With PBEsol on r2SCAN+rVV10 geometries, we obtain for an m-HfO₂ (001) slab in vacuum (P21/c, 6 cation layers) (2 HCl(ads) per side per cell, cell area 26 Å²) (remark: not checked against measurements; sensitive to the arrangement of H) a magnitude of the difference between its faces' vacuum levels of 0.00 eV.
With LDA on r2SCAN+rVV10 geometries, we obtain for a free-standing (111) film of 5 cation layers cut from cubic P-43m ZrO2 (with 2 H2O taken up on each face per 45 Å² cell) (remark: not checked against measurements; the film left that phase as it relaxed, and what it became depends on the search; sensitive to the arrangement of H) a magnitude of the difference between its faces' vacuum levels of 0.18 eV.